Simulation summary

Compound & System & Method & Remark & U_eff = E(q+1) + E(q−1) − 2E(q) at q = +2 [eV] \\
\hline
an N vacancy near the interface of SiO2 on the polar faces of GaN & 1.3 Å into the GaN from interface 1, the Ga face, (0001), of GaN against SiO2, at a site bonded to 4 Ga & HISS & one site in one model; the defect moves or rebonds away from this site; includes a wider rearrangement of the stack; a lower state of another sort isn't counted; not converged with the cell's size; the same calculation in HSE06 missed its lab check & -0.29 \\
N-on-O substitution close to the Al2O3/Al0.25Ga0.75N(0001) heterointerface & 0.7 Å into the amorphous Al2O3 from interface 1, the Ga face, (0001), of Al0.25Ga0.75N against Al2O3, at a site bonded to 2 Al + 1 Ga & HSE06 & one site in one model; a lower electronic state wasn't relaxed; this method missed its lab check & 0.29 \\